DFT results

Within PET-OMat-S (machine-learned potential), alpha-iron disilicide (-2.4% equibiaxial strain in (001), other strain components zero) is found to have a strain energy E_s of 19.40 meV per atom and a mean in-plane stress σ_∥ (positive = tensile) of -10.96 GPa.
Within HLE17, LuSc3O6 in R-3, No. 148 (remark: doubtful) is found to have a conduction-band effective mass of 1.82 m_0.
Within SevenNet-l3i5 (machine-learned potential), SrPdMg in P-6m2, No. 187 is found to have a compression modulus of 37 GPa.
Within r²SCAN, stannite-type copper cadmium tin sulfide (uniaxial [100] strain of +2.4%) is found to have a lowest q = 0 optical phonon frequency ν_opt (minus sign if imaginary) of 58.93 1/cm.
TaMo7 in Im-3m, No. 229 was studied in WC, where its density of states N(E) averaged over approximately E_F ± 0.2 eV equals 0.604 states/eV per atom.
Within TASK, FrTl2NbS4 in I-42m, No. 121 is found to have a conduction-band effective mass of 1.56 m_0.
Within r²SCAN, D019 Mg3Y is found to have a lattice constant a of 6.699 Å, a c lattice constant of 5.157 Å, a ρ_calc of 2.681 g/cm³ and a ⟨d_NN⟩ of 3.205 Å.
Within BLYP, Sc2AlN3 in I4/mmm, No. 139 (uniaxial [001] strain of +1.5%) is found to have a computed smallest valence-to-conduction band gap at the same k-point of 0.546 eV.
Sr2MgCu in P4mm, No. 99 was studied in rVV10, where its density of states N(E) averaged over approximately E_F ± 0.2 eV equals 0.531 states/eV per atom and its mean Fermi speed equals 4.738 10⁵ m/s.
Within SevenNet-0 (machine-learned potential), Co2Sn2Ge in P-3m1, No. 164 (remark: doubtful: it relaxed to a cell whose proportions differ from the given one's by over 8%) is found to have a lowest q = 0 optical phonon frequency ν_opt (minus sign if imaginary) of 81.83 1/cm.
Within PET-MAD-S 1.6 (machine-learned potential), AlNb2W3 in P4/mmm, No. 123 is found to have a lowest q = 0 optical phonon frequency ν_opt (minus sign if imaginary) of 84.50 1/cm.
Ga2TeSe in P-6m2, No. 187 was studied in optPBE-vdW (remark: without LO-TO splitting), where its highest Γ-point phonon frequency equals 278 1/cm.